Computed values

Formula & Symmetry & Case & Functional & Remark & Result \\
\hline
β-Si3N4(0001) carrying 6.0 nm⁻² NH2 and 6.0 nm⁻² NH, NH2-to-Cl exchanged at 4.0 nm⁻² & - & one impact of a neutral 25 eV Ar atom, incident along the normal, aimed at a point 0.1 Å from the highest Si atom, on a line that passes 0.53 Å from H 0.8 Å above the top and 0.93 Å from N at the top, slab at 0 K, at the moment of the greatest force on the projectile & r²SCAN molecular dynamics & one trajectory, not a mean & instantaneous force on the projectile 14.6 eV/Å; distance from the impinging particle to its closest nitrogen neighbor 1.92 Å; depth z of the projectile (z = 0 at the topmost host atom, z > 0 below) -1.28 Å \\
lanthanum silicide (LaSi2) & I4_1/amd & N_i–V_La pair & RPBE & not checked against measurements & formation energy relative to the most stable N site in the extreme La-rich limit, where a native defect has zero formation energy 2.61 eV; formation energy relative to the most stable N site in the extreme Si-rich limit, where a native defect has zero formation energy 0.00 eV; formation energy relative to the most stable N site, at the midpoint of the chemical potential range 0.99 eV \\
Ga-Zn-O in the amorphous phase (Ga:Zn at. ratio 1:1) & - & Zn atom (bonded to 4 O; 3.91 Å from the defect) at an O vacancy holding one H (charge +1; as H on metal; the missing O was bonded to 2 Ga and 1 Zn; nearest metals Ga at 1.8 Å, Zn at 2.0 Å, Ga at 2.8 Å, Ga at 3.5 Å and Ga at 3.6 Å) & LAK on r²SCAN geometries & such values missed their lab check; a learned potential made the glass; the sign means little, as η is near 1 & nuclear quadrupole coupling constant C_Q of ⁶⁷Zn 16.5 MHz \\
an intermediate of the gas-phase ligand exchange Nb((CH3)3CN)(N(CH3)2)3 + Al(CH3)2Cl → Nb((CH3)3CN)(N(CH3)2)2Cl + Al(N(CH3)2)(CH3)2 & - & singlet, with both the old and the new bonds & ωB97X-D3(BJ) & - & entropy difference ΔS vs. free reactants (298 K, 1 bar) -212.1 J/(mol K); Hirshfeld partial charge summed over the first reactant's atoms 0.19 e \\